{"compound": "ordered Sn0.1Ge0.3Si0.6", "space_group": "#44", "system": "-1.5% (100) biaxial strain", "method": "BEEF-vdW", "remark": "doubtful: the gap is so narrow that the bands may be crossed or inverted", "calculated band gap [eV]": 0.07}
{"compound": "TiF", "space_group": "#166", "system": "+2% (0001) biaxial strain", "method": "DFT (LDA)", "calculated band gap [eV]": 0.00}
{"compound": "NiSn2", "space_group": "#140", "method": "DFT (LDA)", "calculated band gap [eV]": 0.00}
{"compound": "Mo3Rh2Co", "space_group": "#187", "system": "at 4 gigapascals", "method": "SCAN", "calculated band gap [eV]": 0.00}
{"compound": "GaAl5SbAs5", "space_group": "#156", "system": "-1.5% (0001) biaxial strain", "method": "GW (G₀W₀@HSE06)", "calculated band gap [eV]": 1.30}
{"compound": "Rb2H2S", "space_group": "#15", "method": "GW (G₀W₀@r²SCAN)", "calculated band gap [eV]": 5.44}
{"compound": "Cu2HgSnSe3Te", "space_group": "#8", "system": "-1% (010) biaxial strain", "method": "HISS+SOC", "remark": "doubtful", "calculated band gap [eV]": 0.49}
{"compound": "Rb4OBrI", "space_group": "I4mm", "system": "on the lattice of K4OBrI", "method": "SCAN+rVV10", "calculated band gap [eV]": 1.03}